Simulation summary

- TaRe (Pm-3m), partner: sapphire(0001): DFT-r2SCAN work of adhesion on sapphire(0001) (r2SCAN) 2.90 J m⁻²